Crystal & Space group & Functional & Remark & Relative energy E$_{rel}$ (reference: P$\bar{1}$ ordering) [meV atom⁻¹] \\
\hline
orthorhombic K$_{4}$AuI$_{2}$Cl & Imma, no. 74 & HSE06 hybrid DFT & - & -4.183 \\
PdInF6 & P21/c & OFR2 & doubtful: it includes the strain energy of another functional's geometry & -56.46 \\
triclinic Sn$_{2}$S$_{3}$Se & P1, no. 1 & PET-OMat-S+D3(BJ) (machine-learned potential) & - & 2.565 \\